Simulation summary

## NaMgSbCl6 in P-31c
r2SCAN+rVV10 results
CBM effective mass: 1.60 mₑ

## Sc₆NS₂ in No. 14
r²SCAN results
Bader volume averaged over Sc sites: 16.2 Å^3
Bader volume averaged over N sites: 14.9 Å^3
Bader volume averaged over S sites: 25.1 Å^3